DFT results

Calculations on Cs2AgPuBr6 (space group Fm-3m) with HSE06 yield a calculated electronic band gap of 3.1 eV.
Calculations on monoclinic Cu3P11 (space group Cm, monoclinic) with r²SCAN yield an energy separation between the two highest valence bands of 0.23 eV.